Calculated properties

According to DFT (PBE), Fe₂CoNi [P4/mmm, #123] has an a-axis lattice constant of 2.919 Å, a lattice constant c of 10.80 Å, a crystal density of 8.275 g/cc and a mean nearest-neighbour (NN) spacing of 2.460 Å.
At the PBE+U level, BiMnO3 [Pnma] shows an a-axis lattice constant of 5.741 Å, a b-axis length of 7.748 Å and a lattice constant c of 5.624 Å.
According to DFT (PBE), WTi₄C₅ [R3̄m, #166] (biaxially strained by +1% in the (101̄0) plane) has an a-axis lattice constant of 3.061 Å, a lattice constant c of 38.09 Å, a crystal density of 6.965 g/cc, a mean nearest-neighbour (NN) spacing of 2.164 Å, a minimum first-shell distance around W of 2.175 Å and a longest center-to-vertex distance in the W coordination polyhedron of 2.186 Å.
At the r²SCAN+D3(BJ) level, AuSbF₄ [Cmmm, #65] shows an a-axis lattice constant of 7.395 Å, a b-axis length of 7.944 Å, a lattice constant c of 3.646 Å, a crystal density of 6.120 g/cc and a mean nearest-neighbour (NN) spacing of 2.216 Å.